Task: estimate the DFT (LDA) result for Nb$_{3}$CoAl$_{3}$Si$_{2}$ in No. 189.
Answer: V/N 14 Å3/atom

Task: estimate the DFT-HSE06 result for CaPb$_{2}$SnTe$_{4}$ in No. 10 (under uniaxial strain of +1.2% in the [001] direction).
Answer: V/N 34 Å3/atom